Calculated properties

Crystal & Case & Theory & Remark & Result \\
\hline
supported Zn_3 cluster on the θ-TaN(0001) surface with a complete NH layer in the next N positions & most stable three-dimensional or standing geometry & PBEsol & an idealized termination & shortest Zn-Zn distance within the cluster 2.70 Å; shortest distance to a surface H atom 2.56 Å; net Bader charge on the cluster 0.02 e; net Hirshfeld spin moment on the cluster 0.0 μB; adhesion energy against the free cluster frozen in this shape (positive if bound) 0.26 eV \\
adsorbed Zn cluster of size n = 2 on Mo(110) & energetically preferred flat adsorption geometry & r²SCAN+rVV10 & - & shortest Zn-Zn distance within the cluster 2.64 Å; shortest distance to a surface Mo atom 2.58 Å; net Bader charge on the cluster -0.25 e; net Hirshfeld spin moment on the cluster 0.0 μB; adhesion energy against the free cluster frozen in this shape (positive if bound) 4.00 eV \\
a 5-atom Zn cluster on bare ZrN(100) & lowest heaped or upright form & r²SCAN+rVV10 & the program warned about an electronic state & shortest Zn-Zn distance within the cluster 2.45 Å; shortest distance to a surface N atom 2.17 Å; net Bader charge on the cluster -1.05 e; net Hirshfeld spin moment on the cluster 0.0 μB; adhesion energy against the free cluster frozen in this shape (positive if bound) 4.51 eV \\